Computed values

O interstitial at the SiO<sub>2</sub>/Si<sub>0.5</sub>Ge<sub>0.5</sub>(001) interface (Si<sub>0.5</sub>Ge<sub>0.5</sub> strained to Si), depth 1.7 Å in Si<sub>0.5</sub>Ge<sub>0.5</sub> (interface 1), 2-fold Si coordination for q = 0, 3-fold for q = -2 by HISS (remark: one site in one model; shallow levels aren't counted) -> charge state stable throughout the band gap of Si<sub>0.5</sub>Ge<sub>0.5</sub> 0.00 e